Relaxed structures from a DFT study of OCCH2CC(O)O adsorbed on Ir(100)

They can include metastable forms and reference structures, such as a clean host or a free molecule. Learned potentials proposed many of the starting structures, and made any amorphous part.

A slab (C4H2Ir80O3), relaxed in rev-vdW-DF2 with the first 48 atoms held:
89
Lattice="10.9144 0 0 0 10.9144 0 0 0 25" pbc="T T F"
Ir 0 0 6
Ir 2.729 0 6
Ir 5.457 0 6
Ir 8.186 0 6
Ir 0 2.729 6
Ir 2.729 2.729 6
Ir 5.457 2.729 6
Ir 8.186 2.729 6
Ir 0 5.457 6
Ir 2.729 5.457 6
Ir 5.457 5.457 6
Ir 8.186 5.457 6
Ir 0 8.186 6
Ir 2.729 8.186 6
Ir 5.457 8.186 6
Ir 8.186 8.186 6
Ir 1.364 1.364 7.929
Ir 4.093 1.364 7.929
Ir 6.822 1.364 7.929
Ir 9.55 1.364 7.929
Ir 1.364 4.093 7.929
Ir 4.093 4.093 7.929
Ir 6.822 4.093 7.929
Ir 9.55 4.093 7.929
Ir 1.364 6.822 7.929
Ir 4.093 6.822 7.929
Ir 6.822 6.822 7.929
Ir 9.55 6.822 7.929
Ir 1.364 9.55 7.929
Ir 4.093 9.55 7.929
Ir 6.822 9.55 7.929
Ir 9.55 9.55 7.929
Ir 0 0 9.859
Ir 2.729 0 9.859
Ir 5.457 0 9.859
Ir 8.186 0 9.859
Ir 0 2.729 9.859
Ir 2.729 2.729 9.859
Ir 5.457 2.729 9.859
Ir 8.186 2.729 9.859
Ir 0 5.457 9.859
Ir 2.729 5.457 9.859
Ir 5.457 5.457 9.859
Ir 8.186 5.457 9.859
Ir 0 8.186 9.859
Ir 2.729 8.186 9.859
Ir 5.457 8.186 9.859
Ir 8.186 8.186 9.859
Ir 1.363 1.367 11.816
Ir 4.084 1.365 11.814
Ir 6.817 1.362 11.808
Ir 9.549 1.364 11.83
Ir 1.367 4.097 11.815
Ir 4.093 4.092 11.821
Ir 6.836 4.077 11.84
Ir 9.551 4.082 11.82
Ir 1.365 6.835 11.815
Ir 4.096 6.813 11.812
Ir 6.828 6.817 11.824
Ir 9.55 6.828 11.808
Ir 1.354 9.542 11.827
Ir 6.832 9.534 11.827
Ir 4.09 9.55 11.804
Ir 9.552 9.557 11.824
Ir 0.008 0.012 13.635
Ir 2.729 0 13.637
Ir 2.711 2.729 13.64
Ir 5.428 2.722 13.636
Ir 2.732 5.458 13.636
Ir 5.458 5.454 13.644
Ir 2.751 8.187 13.634
Ir 5.437 8.184 13.635
Ir 5.446 10.911 13.636
Ir 8.169 10.891 13.625
Ir 0.007 2.735 13.731
Ir 8.091 2.721 13.726
Ir 0.021 5.476 13.652
Ir 8.191 5.461 13.7
Ir 0.079 8.196 13.694
Ir 8.116 8.176 13.696
C 9.625 5.531 15.248
O 9.559 8.007 15.233
C 9.678 3.035 15.328
O 8.8 2.171 15.691
C 9.593 6.819 16.005
C 9.749 4.314 16.155
H 10.714 4.346 16.693
H 8.947 4.294 16.914
O 9.603 6.919 17.204

A slab (C4H2Ir80O3), relaxed in rev-vdW-DF2 with the first 48 atoms held:
89
Lattice="10.9144 0 0 0 10.9144 0 0 0 25" pbc="T T F"
Ir 0 0 6
Ir 2.729 0 6
Ir 5.457 0 6
Ir 8.186 0 6
Ir 0 2.729 6
Ir 2.729 2.729 6
Ir 5.457 2.729 6
Ir 8.186 2.729 6
Ir 0 5.457 6
Ir 2.729 5.457 6
Ir 5.457 5.457 6
Ir 8.186 5.457 6
Ir 0 8.186 6
Ir 2.729 8.186 6
Ir 5.457 8.186 6
Ir 8.186 8.186 6
Ir 1.364 1.364 7.929
Ir 4.093 1.364 7.929
Ir 6.822 1.364 7.929
Ir 9.55 1.364 7.929
Ir 1.364 4.093 7.929
Ir 4.093 4.093 7.929
Ir 6.822 4.093 7.929
Ir 9.55 4.093 7.929
Ir 1.364 6.822 7.929
Ir 4.093 6.822 7.929
Ir 6.822 6.822 7.929
Ir 9.55 6.822 7.929
Ir 1.364 9.55 7.929
Ir 4.093 9.55 7.929
Ir 6.822 9.55 7.929
Ir 9.55 9.55 7.929
Ir 0 0 9.859
Ir 2.729 0 9.859
Ir 5.457 0 9.859
Ir 8.186 0 9.859
Ir 0 2.729 9.859
Ir 2.729 2.729 9.859
Ir 5.457 2.729 9.859
Ir 8.186 2.729 9.859
Ir 0 5.457 9.859
Ir 2.729 5.457 9.859
Ir 5.457 5.457 9.859
Ir 8.186 5.457 9.859
Ir 0 8.186 9.859
Ir 2.729 8.186 9.859
Ir 5.457 8.186 9.859
Ir 8.186 8.186 9.859
Ir 1.363 1.352 11.82
Ir 4.097 1.369 11.813
Ir 6.833 1.363 11.831
Ir 9.549 1.359 11.816
Ir 1.367 4.095 11.824
Ir 4.092 4.089 11.822
Ir 6.816 4.087 11.812
Ir 9.546 4.101 11.815
Ir 1.369 6.822 11.821
Ir 4.087 6.82 11.818
Ir 6.814 6.827 11.805
Ir 9.551 6.825 11.82
Ir 4.093 9.548 11.809
Ir 9.549 9.544 11.83
Ir 1.349 9.554 11.835
Ir 6.832 9.568 11.831
Ir 5.437 0.002 13.637
Ir 2.735 2.728 13.638
Ir 5.463 2.734 13.643
Ir 2.731 5.457 13.643
Ir 5.454 5.461 13.633
Ir 8.156 5.474 13.626
Ir 0.003 8.179 13.646
Ir 2.73 8.182 13.639
Ir 5.454 8.183 13.637
Ir 8.176 8.175 13.631
Ir 2.75 10.912 13.636
Ir 8.109 0.003 13.703
Ir 0.016 2.719 13.661
Ir 8.194 2.761 13.707
Ir 10.888 5.424 13.703
Ir 0.075 10.913 13.698
O 9.548 0.197 15.226
C 9.621 2.685 15.262
C 10.225 5.189 15.641
C 9.514 1.385 15.999
C 9.777 3.848 16.228
O 10.331 6.171 16.342
H 8.85 4.032 16.801
H 10.543 3.596 16.986
O 9.401 1.275 17.192

A slab (C4H2Ir80O3), relaxed in rev-vdW-DF2 with the first 48 atoms held:
89
Lattice="10.9144 0 0 0 10.9144 0 0 0 25" pbc="T T F"
Ir 0 0 6
Ir 2.729 0 6
Ir 5.457 0 6
Ir 8.186 0 6
Ir 0 2.729 6
Ir 2.729 2.729 6
Ir 5.457 2.729 6
Ir 8.186 2.729 6
Ir 0 5.457 6
Ir 2.729 5.457 6
Ir 5.457 5.457 6
Ir 8.186 5.457 6
Ir 0 8.186 6
Ir 2.729 8.186 6
Ir 5.457 8.186 6
Ir 8.186 8.186 6
Ir 1.364 1.364 7.929
Ir 4.093 1.364 7.929
Ir 6.822 1.364 7.929
Ir 9.55 1.364 7.929
Ir 1.364 4.093 7.929
Ir 4.093 4.093 7.929
Ir 6.822 4.093 7.929
Ir 9.55 4.093 7.929
Ir 1.364 6.822 7.929
Ir 4.093 6.822 7.929
Ir 6.822 6.822 7.929
Ir 9.55 6.822 7.929
Ir 1.364 9.55 7.929
Ir 4.093 9.55 7.929
Ir 6.822 9.55 7.929
Ir 9.55 9.55 7.929
Ir 0 0 9.859
Ir 2.729 0 9.859
Ir 5.457 0 9.859
Ir 8.186 0 9.859
Ir 0 2.729 9.859
Ir 2.729 2.729 9.859
Ir 5.457 2.729 9.859
Ir 8.186 2.729 9.859
Ir 0 5.457 9.859
Ir 2.729 5.457 9.859
Ir 5.457 5.457 9.859
Ir 8.186 5.457 9.859
Ir 0 8.186 9.859
Ir 2.729 8.186 9.859
Ir 5.457 8.186 9.859
Ir 8.186 8.186 9.859
Ir 1.372 1.36 11.815
Ir 4.097 1.365 11.821
Ir 6.816 1.363 11.83
Ir 9.545 1.363 11.816
Ir 1.366 4.095 11.824
Ir 4.093 4.098 11.821
Ir 6.826 4.077 11.835
Ir 9.538 4.092 11.82
Ir 1.361 6.821 11.822
Ir 4.091 6.816 11.818
Ir 6.82 6.822 11.809
Ir 9.555 6.826 11.813
Ir 1.358 9.545 11.812
Ir 4.099 9.542 11.805
Ir 6.839 9.56 11.831
Ir 9.548 9.562 11.831
Ir 5.45 2.732 13.647
Ir -0.001 5.463 13.638
Ir 2.729 5.46 13.643
Ir 5.454 5.459 13.639
Ir 8.183 5.478 13.636
Ir 0.005 8.191 13.643
Ir 2.732 8.183 13.633
Ir 5.455 8.183 13.637
Ir 8.187 8.165 13.637
Ir 2.745 10.885 13.627
Ir 5.447 10.905 13.631
Ir 0.032 0.008 13.706
Ir 2.696 2.702 13.701
Ir 10.906 2.745 13.661
Ir 8.184 2.804 13.698
Ir 8.189 10.838 13.703
O 8.386 1.362 15.227
C 10.874 1.433 15.261
C 2.469 2.019 15.634
C 9.574 1.333 15.999
C 1.125 1.586 16.226
O 3.456 2.109 16.33
H 1.301 0.662 16.805
H 0.879 2.361 16.977
O 9.466 1.231 17.194

A slab (C4H2Ir80O3), relaxed in rev-vdW-DF2 with the first 48 atoms held:
89
Lattice="10.9144 0 0 0 10.9144 0 0 0 25" pbc="T T F"
Ir 0 0 6
Ir 2.729 0 6
Ir 5.457 0 6
Ir 8.186 0 6
Ir 0 2.729 6
Ir 2.729 2.729 6
Ir 5.457 2.729 6
Ir 8.186 2.729 6
Ir 0 5.457 6
Ir 2.729 5.457 6
Ir 5.457 5.457 6
Ir 8.186 5.457 6
Ir 0 8.186 6
Ir 2.729 8.186 6
Ir 5.457 8.186 6
Ir 8.186 8.186 6
Ir 1.364 1.364 7.929
Ir 4.093 1.364 7.929
Ir 6.822 1.364 7.929
Ir 9.55 1.364 7.929
Ir 1.364 4.093 7.929
Ir 4.093 4.093 7.929
Ir 6.822 4.093 7.929
Ir 9.55 4.093 7.929
Ir 1.364 6.822 7.929
Ir 4.093 6.822 7.929
Ir 6.822 6.822 7.929
Ir 9.55 6.822 7.929
Ir 1.364 9.55 7.929
Ir 4.093 9.55 7.929
Ir 6.822 9.55 7.929
Ir 9.55 9.55 7.929
Ir 0 0 9.859
Ir 2.729 0 9.859
Ir 5.457 0 9.859
Ir 8.186 0 9.859
Ir 0 2.729 9.859
Ir 2.729 2.729 9.859
Ir 5.457 2.729 9.859
Ir 8.186 2.729 9.859
Ir 0 5.457 9.859
Ir 2.729 5.457 9.859
Ir 5.457 5.457 9.859
Ir 8.186 5.457 9.859
Ir 0 8.186 9.859
Ir 2.729 8.186 9.859
Ir 5.457 8.186 9.859
Ir 8.186 8.186 9.859
Ir 1.343 1.35 11.824
Ir 4.082 1.383 11.799
Ir 6.816 1.373 11.822
Ir 9.548 1.351 11.825
Ir 1.371 4.095 11.803
Ir 4.11 4.074 11.837
Ir 6.825 4.094 11.821
Ir 9.548 4.104 11.801
Ir 1.356 6.833 11.823
Ir 4.094 6.81 11.795
Ir 6.836 6.826 11.814
Ir 9.554 6.848 11.831
Ir 1.367 9.548 11.822
Ir 6.824 9.55 11.822
Ir 9.555 9.549 11.818
Ir 4.103 9.562 11.813
Ir 2.724 0.003 13.62
Ir 2.718 2.728 13.637
Ir 0.004 2.756 13.631
Ir 8.213 2.77 13.625
Ir 0.003 5.438 13.63
Ir 2.733 5.456 13.634
Ir 5.459 5.473 13.638
Ir 8.187 5.479 13.64
Ir 5.443 8.15 13.624
Ir 2.751 8.175 13.628
Ir 10.912 0.07 13.692
Ir 5.465 2.772 13.697
Ir 0.021 8.098 13.696
Ir 8.173 8.196 13.736
Ir 5.352 10.833 13.691
Ir 8.21 0.09 13.788
C 6.789 0.251 15.235
O 10.844 9.511 15.233
C 8.388 9.543 15.31
O 5.919 1.193 15.472
C 9.685 9.434 16.03
C 7.235 10.078 16.183
H 6.438 9.351 16.417
H 7.613 10.498 17.131
O 9.81 9.295 17.22

A slab (C4H2Ir80O3), relaxed in rev-vdW-DF2 with the first 48 atoms held:
89
Lattice="10.9144 0 0 0 10.9144 0 0 0 25" pbc="T T F"
Ir 0 0 6
Ir 2.729 0 6
Ir 5.457 0 6
Ir 8.186 0 6
Ir 0 2.729 6
Ir 2.729 2.729 6
Ir 5.457 2.729 6
Ir 8.186 2.729 6
Ir 0 5.457 6
Ir 2.729 5.457 6
Ir 5.457 5.457 6
Ir 8.186 5.457 6
Ir 0 8.186 6
Ir 2.729 8.186 6
Ir 5.457 8.186 6
Ir 8.186 8.186 6
Ir 1.364 1.364 7.929
Ir 4.093 1.364 7.929
Ir 6.822 1.364 7.929
Ir 9.55 1.364 7.929
Ir 1.364 4.093 7.929
Ir 4.093 4.093 7.929
Ir 6.822 4.093 7.929
Ir 9.55 4.093 7.929
Ir 1.364 6.822 7.929
Ir 4.093 6.822 7.929
Ir 6.822 6.822 7.929
Ir 9.55 6.822 7.929
Ir 1.364 9.55 7.929
Ir 4.093 9.55 7.929
Ir 6.822 9.55 7.929
Ir 9.55 9.55 7.929
Ir 0 0 9.859
Ir 2.729 0 9.859
Ir 5.457 0 9.859
Ir 8.186 0 9.859
Ir 0 2.729 9.859
Ir 2.729 2.729 9.859
Ir 5.457 2.729 9.859
Ir 8.186 2.729 9.859
Ir 0 5.457 9.859
Ir 2.729 5.457 9.859
Ir 5.457 5.457 9.859
Ir 8.186 5.457 9.859
Ir 0 8.186 9.859
Ir 2.729 8.186 9.859
Ir 5.457 8.186 9.859
Ir 8.186 8.186 9.859
Ir 6.808 1.336 11.846
Ir 1.343 1.385 11.796
Ir 4.088 1.382 11.81
Ir 9.568 1.361 11.843
Ir 1.361 4.102 11.826
Ir 4.076 4.085 11.829
Ir 6.823 4.096 11.809
Ir 9.558 4.078 11.832
Ir 1.347 6.808 11.79
Ir 4.099 6.815 11.797
Ir 6.799 6.846 11.849
Ir 9.535 6.822 11.801
Ir 1.361 9.546 11.808
Ir 4.119 9.547 11.798
Ir 6.835 9.553 11.833
Ir 9.565 9.559 11.825
Ir 5.474 2.747 13.642
Ir 8.167 2.729 13.64
Ir 5.451 5.448 13.64
Ir 2.721 5.495 13.629
Ir 8.187 5.461 13.64
Ir 10.907 5.48 13.628
Ir 0.002 8.162 13.631
Ir 8.207 8.181 13.645
Ir 2.769 0.044 13.66
Ir 5.479 0.029 13.688
Ir 2.79 2.746 13.687
Ir 10.838 2.735 13.705
Ir 2.733 8.176 13.658
Ir 5.461 8.154 13.705
Ir 8.222 10.906 13.658
Ir 0.051 10.872 13.761
C 3.291 9.476 15.102
O 1.342 2.606 15.243
C 1.53 0.147 15.303
O 4.629 9.482 15.326
C 1.314 1.429 16.027
C 2.26 9.978 16.137
H 1.608 9.162 16.49
H 2.757 10.435 17.007
O 1.136 1.533 17.213
